Computed values

- SnSi2O6 (C222, orthorhombic), ε_biax = +1.2% in the (001) plane: CHGNet 0.3.0 (machine-learned potential) volume 17.0 Å³/atom
- Al4Ga3NiCa2 (P-4m2, tetragonal): r²SCAN volume 18.9 Å³/atom
- Ni2S (Cmcm, orthorhombic): optB88-vdW density of states within about 0.2 eV of the Fermi level 0.993 states/eV per atom
- AlGa2AsSe3 (Cm, monoclinic): PET-MAD-S 1.6 (machine-learned potential) bulk modulus 41 GPa
- In3Co4Mn (R-3m, rhombohedral), ε_biax = +1.5% in the (0001) plane: PBEsol net magnetic moment 0.69 μB/atom
- SiSn (P6_3mc, hexagonal), +3% biaxial strain in (0001), no Poisson relaxation: PBEsol (remark: without LO-TO splitting) highest zone-center phonon frequency 322 cm-1
- SnC (tin carbide) (P6_3mc, hexagonal): optB88-vdW mean electron effective mass 0.10 m_e
- Bi8Ga3In5 (C2/m, monoclinic): HSE12s volume 28.8 Å³/atom